| compound | space group | theory | calculated least direct gap [eV] |
|---|---|---|---|
| LiVF₆ | P2₁, #4 | r2SCAN+U+rVV10 | 3.72 |